At the HSE06-D3(BJ)//r²SCAN+rVV10 level, the reaction Cu(CH3)* → Cu vacancy + Cu(CH3)(g) at a top Cu atom (originally bonded to 3 Cl) on CuCl(110) (1.60 nm² cell) (remark: not checked against measurements; the whole slab distorted, so it may not be the real surface) shows a desorption energy of the etching product of 2.57 eV. At the rev-vdW-DF2//r²SCAN+rVV10 level, the reaction SnBr* + 3 F* → Sn vacancy + SnF3Br(g) at a top Sn atom (originally bonded to 5 O and 1 F) on fluorinated rutile SnO2(110), with 9.3 F per nm² (1.29 nm² cell) (remark: not checked against measurements; sensitive to the slab's thickness) shows a desorption energy of the etching product of 4.48 eV. At the RPBE//r²SCAN+rVV10 level, the reaction GaI2* + F* → GaFI2(g) at the added Ga atom (originally bonded to 6 F) on GaF₃(011̄2) with a single GaF₃ unit added (surface unit cell of 2.01 nm²) (remark: not checked against measurements) shows a desorption energy of the etching product of 0.54 eV. At the ωB97M-V//r²SCAN+rVV10 level, the reaction Ca(OCH3)* + F* → Ca vacancy + CaF(OCH3)(g) at a top Ca atom (originally bonded to 7 F) on CaF2(111) (1.52 nm² cell) (remark: not checked against measurements) shows a desorption energy of the etching product of 6.51 eV. According to ωB97M-V//r²SCAN+rVV10, the reaction Ca(HCOO)2* + 2 H* (on O) → Ca vacancy holding 2 H + Ca(HCOO)2(g) at a top Ca atom (originally bonded to 5 O) on clean (100) surface of CaO (surface unit cell of 1.37 nm²) (remark: not checked against measurements; a state may be metastable) has a desorption energy of the etching product of 4.17 eV. At the rev-vdW-DF2//r²SCAN+rVV10 level, the reaction La(OCH3)3* → La vacancy + La(OCH3)3(g) at a top La atom (originally bonded to 8 Cl) on (101̄0) LaCl₃ (surface unit cell of 1.96 nm²) (remark: not checked against measurements; a state may be metastable) shows a desorption energy of the etching product of 4.58 eV. At the RPBE//r²SCAN+rVV10 level, the reaction Mg(dmae)* + Cl* → Mg vacancy + MgCl(dmae)(g) (dmae = 2-dimethylaminoethoxide) at a top Mg atom (originally bonded to 5 Cl) on (101̄4) MgCl₂ (surface unit cell of 1.56 nm²) (remark: not checked against measurements) shows a desorption energy of the etching product of 2.15 eV. At the rev-vdW-DF2//r²SCAN+rVV10 level, the reaction Sn(CF3COO)2* + 2 F* → Sn vacancy + SnF2(CF3COO)2(g) at a top Sn atom (originally bonded to 6 F) on SnF4(001) (1.65 nm² cell) (remark: not checked against measurements; a state may be metastable) shows a desorption energy of the etching product of 2.86 eV.